DFT results

Within CCSD(T)//PBE0-D3(BJ), the gas-phase reaction TiCl(NH2)3 → TiCl(NH2)2 + NH2 (remark: not checked against measurements) is found to have a bond-breaking enthalpy at 298 K of 358.0 kJ/mol.
The reaction MoO2Cl2 → MoO2Cl* + Cl* at a full inhibitor layer of methanethiol (bound by MeSH → CH3S* + ½ H2; 7.8 per nm²), less one molecule per cell, on clean (110) surface of molybdenum (supercell area 1.54 nm², p_gas = 10 Pa) was studied in transition-state theory on optB88-vdW//r²SCAN+rVV10 (remark: not checked against measurements; with estimated vibrations), where its log10 of the first-order rate constant for reaction of the adsorbed species, in s⁻¹, at 400 °C equals -0.3.